[PBE] Hg3Zn3TeS2Se3 [P31m, no. 157]: transverse speed of sound in a polycrystal = 1.692 km/s, elastic Debye temperature = 189.2 K
[MACE-MPA-0 (machine-learned potential)] Zr10SiAsSb6 [P-31m, no. 162]: transverse speed of sound in a polycrystal = 3.108 km/s, elastic Debye temperature = 371.5 K
[MACE-MPA-0+D3(BJ) (machine-learned potential)] MgHg2Zn3O6 [C2]: transverse speed of sound in a polycrystal = 1.874 km/s, elastic Debye temperature = 263.0 K
[SevenNet-0 (machine-learned potential)] Mg4Sn2SiGeN8 [P1, no. 1]: transverse speed of sound in a polycrystal = 3.964 km/s, elastic Debye temperature = 561.3 K